Computed values

DFT-r2SCAN predicts that Al6Mn in #63 (without spin polarization) has a ΔHf of -0.11 eV atom⁻¹. In experiments on Al6Mn (Cmcm), the formation enthalpy is -21.6 kcal/mol, or -0.134 eV/atom (298 K).
DFT-r2SCAN gives the (0001) surface of PdGe2Te4 in R-3m a surface formation energy of 0.04 J/m2.
DFT-r2SCAN gives Hf2SnC MAX phase in P63/mmc a calculated electronic band gap of 0.00 eV.
r²SCAN+rVV10 gives AlLi3Se3 in #1 a calculated density of 3.26 g/cm^3, an energy above the convex hull of competing phases of 31 meV per atom and a cohesive energy per atom of 3.68 eV atom⁻¹.
r²SCAN+rVV10 gives ZrInF7 in #4 a calculated density of 4.68 g/cm^3, an energy above the convex hull of competing phases of 20 meV per atom and a cohesive energy per atom of 5.16 eV atom⁻¹.
DFT-r2SCAN predicts that SnRb2TeO6 in #146 has a hole self-trapping energy of 1.05 eV and a depth of the in-gap state of the self-trapped hole of 2.69 eV.
r²SCAN+rVV10 gives PdCsBr3 in #221 (without spin polarization) a mean atomic volume of 28.6 Å^3/atom.
B3LYP-D3(BJ) saddle energies with OrbMol vibrations in Eyring rates gives HF/HCOOH at 280 °C and 15000 Pa (remark: the pressure is the additive's, beside 1,000 Pa of HF) a fractional contribution of the additive to the nitride etch rate of 0.97, a log10 of the nitride removal rate by etching (nm/min) of -1.11 and a log10 of the selectivity toward nitride of 3.94.
DFT-PBEsol predicts that FePrSi in #129 has a ΔHf of -0.60 eV atom⁻¹.
Our DFT code (r²SCAN) predicts that WSe2 with 10^20.6 tantalum dopant atoms per cubic centimetre, synthesized at 650 °C with the anion share set to 0.6 has a log10 hole carrier concentration (cm-3) of 20.60, an acceptor energy level of 0.0911 eV, a log₁₀ solid solubility (cm⁻³) of 20.64 and a supersaturation in energy terms of -0.0210 eV.
VASP (PBEsol with hybrid band edges) predicts that GaP grown in a hydrogen ambient (10^−1 bar, 720 °C, anion share 0.3) with Be at a doping level of 10^17 cm⁻³ and given a post-growth anneal at 550 °C has a log10 hole carrier concentration (cm-3) of 16.98 and a supersaturation in energy terms of -0.741 eV.
r²SCAN+rVV10 predicts that lithium hexafluoroplumbate in #148 has a net magnetization of 0.00 μB/atom.
DFT-r2SCAN gives Ga2PtRh in #225 a mean atomic volume of 14.2 Å^3/atom.
VASP (HSE06 on PBE+U geometries) gives Be in Al10Ga20In6N36 a defect level above the VBM of 0.6141 eV, a common logarithm of the hole capture coefficient Ch of -4.54 cm³/s, a temperature of the DLTS peak maximum of 243 K and a luminescence photon energy of 1.41 eV.
DFT-r2SCAN predicts that RuMoSi in #62 has a net magnetization of 0.00 μB/atom.
DFT-r2SCAN gives BeCs3F5 in #140 a ΔHf of -3.21 eV atom⁻¹.
Our DFT code (LDA) predicts that Bi in Si(001) (strain −2%, Δμ_Br = −0.42 eV) has a surface energy γ of 0.674 J/m2, a chemical potential at which the surface clears of -1.08 eV, an averaged surface stress of 0.273 N/m, a distance to the nearest boundary in the phase diagram of 0.66 eV and an energy of the segregated relative to the unsegregated state of -1.88 eV.
vdW-DF3-opt2 predicts that PdS6Cl2 in P21/c has an interlayer sliding barrier of 4.10 meV/Å^2 and an interlayer sliding barrier (at the harder gap if there are two) of 4.10 meV/Å^2.
DFT-PBE predicts that AlLaBa in #63 has a ΔHf of -0.18 eV atom⁻¹.
DFT-r2SCAN predicts that half-Heusler yttrium palladium bismuthide has a calculated density of 8.98 g/cm^3, an energy above the convex hull of competing phases of -144 meV per atom and a cohesive energy per atom of 4.55 eV atom⁻¹.
DFT-r2SCAN gives ThRu2B2 in Fddd a ΔHf of -0.64 eV atom⁻¹.
DFT-r2SCAN predicts that SiAs2O7 in #176 has a ΔHf of -1.70 eV atom⁻¹.
VASP (PBEsol) predicts that hydrogen dissolved in Rh alloyed with 2000 ppm Ir at 150 °C has a migration energy of 0.554 eV, a binding energy of the trap of -0.00733 eV, a log₁₀[D_app/(m² s⁻¹)] of -12.91 and a log10 of the apparent Sieverts' law constant in mol/(m³ Pa^0.5) of -1.33.
DFT-PBEsol predicts that Si(111) with mixed H/I/SH termination (1/3 ML each) under −2.5% strain (remark: counted from the hydrogen-terminated face) has a change in surface stress of -0.179 N/m.
VASP (PBEsol with hybrid band edges) gives CdTe–MgTe alloy (8% MgTe) doped with P to 10^17 cm⁻³ and grown at 750 °C at anion share 0.65 (remark: in holes, at the solubility limit) a common logarithm of the doping limit per cubic centimetre of 17.20.
r²SCAN+D4 gives the (100) face of BiLiO2 in #15 a valence band maximum below the vacuum level of 5.25 eV.
r²SCAN+rVV10 gives the (100) surface of Ta4N5 in I4/m a surface formation energy of 2.25 J/m2.
VASP (PBEsol with hybrid band edges) gives Ge grown at 900 °C and doped with Ga to 10^19.8 cm⁻³ a log10 hole carrier concentration (cm-3) of 19.80 and an acceptor energy level of 0.00817 eV.
band alignment (HSE06, as a correction to r²SCAN+rVV10) predicts that the (110) surface of Rb2TiCl4F2 in C2/m has a barrier height min(Φe, Φh) from InP at the HSE06 level of 0.03 eV, a HSE06 conduction band offset relative to InP of 0.03 eV and a HSE06 hole injection barrier from InP of 2.04 eV.
r²SCAN+rVV10 gives BaSbS3 in P21/c a ΔHf of -1.20 eV atom⁻¹.
r²SCAN, from the optical spectrum gives Sn3Ni12Te2 in #107 (wavelength: 633, thickness: 10) a plasma frequency ωp of the free electrons of 2.50 eV.
DFT-r2SCAN predicts that ZrHfGe2 in #11 has a net magnetization of 0.00 μB/atom.